DFT results

crystal; system; functional; shortest Hf–O(carboxyl) bond length [Å]; maximum Hf–O(carboxyl) bond distance [Å]; shortest Hf–O(water) distance [Å]; longest Hf–O(aqua) distance [Å]
aqueous species Hf(C₂O₄)₃(H₂O)₂²⁻; "square antiprismatic, singlet, ligand bound by 6 carboxyl O; ligand, in any protonation state: oxalate"; B3LYP-D4/C-PCM with no outer waters; 2.177; 2.207; 2.305; 2.318